Simulation summary

r²SCAN+SOC run on Y₄HfN₅(110) (I4/m, #87), 10.7 Å film (remark: doubtful: it includes the strain energy of another functional's geometry) finished: specific surface energy = 1.9 J m⁻²
PET-OMat-S (machine-learned potential) run on ZrMnGe(010) (Pnma, #62), 5.6 Å film finished: specific surface energy = 1.9 J m⁻²
HSE06 run on VW₄Si₃(100) (I4/mcm, #140), 9.6 Å film (remark: doubtful: it includes the strain energy of another functional's geometry) finished: specific surface energy = 3.2 J m⁻²
MACE-MPA-0 (machine-learned potential) run on trirutile WV₂O₆(100), 4.6 Å film finished: specific surface energy = 1.1 J m⁻²
r²SCAN+SOC run on Ta₈Ru(110) (I4/mmm, #139), 20.7 Å film (remark: doubtful: it includes the strain energy of another functional's geometry) finished: specific surface energy = 2.8 J m⁻²
BEEF-vdW run on Ni₃Cu₄(100) (C2/m, #12), 4.1 Å film (remark: doubtful: it includes the strain energy of another functional's geometry) finished: specific surface energy = 1.7 J m⁻²
r2SCAN run on Co₄Pt₅Ni(110) (P4/mmm, #123), 3.8 Å film finished: specific surface energy = 2.2 J m⁻²
r2SCAN run on Co2Ni3Cu (P-3m1), (0001) surface, 12.1 Å film finished: specific surface energy = 1.9 J m⁻²
LDA run on Nb7Ir6 (R-3m), (10-11) surface, 4.5 Å film (remark: doubtful: it includes the strain energy of another functional's geometry) finished: specific surface energy = 3.3 J m⁻²
r2SCAN run on tungsten tetraboride(10-10) (P6₃/mmc, #194), 10.2 Å film finished: specific surface energy = 3.0 J m⁻²
HISS run on Au₂Ag₇Ga₂(010) (C2/m, #12), 8.0 Å film (remark: doubtful: it includes the strain energy of another functional's geometry) finished: specific surface energy = 1.1 J m⁻²
PBEsol run on Mg₃Ir₂RhIn₃(10-10) (P-62m, #189), 13.2 Å film finished: specific surface energy = 1.4 J m⁻²
mBEEF run on KHS (R3m), (11-20) surface, 9.8 Å film finished: specific surface energy = 0.3 J m⁻²
PET-OMAD-S (machine-learned potential) run on La₃Al₂Sn₂(010) (Immm, #71), 6.8 Å film finished: specific surface energy = 0.8 J m⁻²
PET-MAD-S 1.6 (machine-learned potential) run on Rh₅Pd(110) (P4/mmm, #123), 7.6 Å film finished: specific surface energy = 2.5 J m⁻²
r2SCAN run on SrIrO₄(001) (C2/c, #15), 5.1 Å film finished: specific surface energy = 0.6 J m⁻²
HISS run on Rb4KF5 (I4/m), (110) surface, 12.4 Å film (remark: doubtful: it includes the strain energy of another functional's geometry) finished: specific surface energy = 0.3 J m⁻²
r²SCAN+SOC run on La₂AsSe(110) (P4/mmm, #123), 12.1 Å film (remark: doubtful: it includes the strain energy of another functional's geometry) finished: specific surface energy = 0.6 J m⁻²
HSEsol run on zirconium titanate(110) (I4₁md, #109), 7.1 Å film (remark: doubtful: it includes the strain energy of another functional's geometry) finished: specific surface energy = 1.1 J m⁻²
LDA run on Mg2ScZn (I4/mmm), (100) surface, 11.3 Å film (remark: doubtful: it includes the strain energy of another functional's geometry) finished: specific surface energy = 1.2 J m⁻²
PBEsol run on Hf₂Sb(001) (I4/mmm, #139), 9.4 Å film finished: specific surface energy = 2.5 J m⁻²
SG4 run on Cs₂BaI₄(010) (C2/m, #12), 5.1 Å film (remark: doubtful: it includes the strain energy of another functional's geometry) finished: specific surface energy = 0.1 J m⁻²
BEEF-vdW run on La3PAs2 (Immm), (001) surface, 12.9 Å film (remark: doubtful: it includes the strain energy of another functional's geometry) finished: specific surface energy = 1.1 J m⁻²
HSE06 run on Y2RhGa3 (P63/mmc), (10-10) surface, 4.7 Å film (remark: doubtful: it includes the strain energy of another functional's geometry) finished: specific surface energy = 1.2 J m⁻²
PET-OMat-S (machine-learned potential) run on Zr5Ru (C2/m), (100) surface, 5.1 Å film finished: specific surface energy = 1.4 J m⁻²
HSE06 run on HfPdNiAl(11-20) (P-6m2, #187), 4.1 Å film (remark: doubtful: it includes the strain energy of another functional's geometry) finished: specific surface energy = 1.9 J m⁻²
SCAN run on NaBeP(11-20) (P-6m2, #187), 3.7 Å film (remark: doubtful: it includes the strain energy of another functional's geometry) finished: specific surface energy = 0.9 J m⁻²
PBEsol run on orthorhombic chromium monoboride(100), 7.2 Å film finished: specific surface energy = 4.6 J m⁻²
r²SCAN+SOC run on LuAg4 (I4/m), (110) surface, 9.4 Å film (remark: doubtful: it includes the strain energy of another functional's geometry) finished: specific surface energy = 1.3 J m⁻²
MACE-MPA-0 (machine-learned potential) run on Pt₂Pd₇(11-20) (P-31m, #162), 9.5 Å film finished: specific surface energy = 1.7 J m⁻²
PBEsol run on WAlO4 (C2/m), (110) surface, 9.7 Å film finished: specific surface energy = 1.5 J m⁻²
vdW-DF3-opt1 run on Sc3AuIn2 (P4/mmm), (101) surface, 12.7 Å film (remark: doubtful: it includes the strain energy of another functional's geometry) finished: specific surface energy = 1.5 J m⁻²